Simulation summary

Task: estimate the r2SCAN+rVV10 result for a shorted capacitor of wurtzite AlN (0001) between Ti-ended TiN(111) electrodes (8 cation planes thick, rock-salt TiN strained to fit the film, abrupt single-domain model, at the interface that the polarization points away from) (remark: not checked against measurements).
Answer: area-normalised count of contacts from film nitrogen to electrode titanium 12.0 per nm², length of the shortest contact between nitrogen in the film and titanium in the electrode 2.03 Å, mean contact distance between the film's nitrogen and the electrode's titanium atoms 2.03 Å, area-normalised count of contacts from film aluminum to electrode titanium 36.0 per nm², length of the shortest contact between aluminum in the film and titanium in the electrode 3.17 Å and mean contact distance between the film's aluminum and the electrode's titanium atoms 3.17 Å

Q: What does r2SCAN+rVV10 give for a shorted capacitor of wurtzite Al0.67Sc0.33N (0001) between Ti-ended TiN(111) electrodes (8 cation planes thick, ordered alloy with zigzag chains of the rarer cation, at -1% biaxial strain, rock-salt TiN strained to fit the film, abrupt single-domain model, at the interface that the polarization points away from) (remark: not checked against measurements; the electrode is strained by up to 6.5%)?
A: The area-normalised count of contacts from film nitrogen to electrode titanium is 25.8 per nm², the length of the shortest contact between nitrogen in the film and titanium in the electrode is 2.20 Å, the mean contact distance between the film's nitrogen and the electrode's titanium atoms is 2.29 Å, the area-normalised count of contacts from film aluminum to electrode titanium is 14.8 per nm², the length of the shortest contact between aluminum in the film and titanium in the electrode is 2.65 Å and the mean contact distance between the film's aluminum and the electrode's titanium atoms is 2.88 Å.